DFT results

We ran r²SCAN on NdO3Ru perovskite and found that its volume is 12.2 Å³ per atom.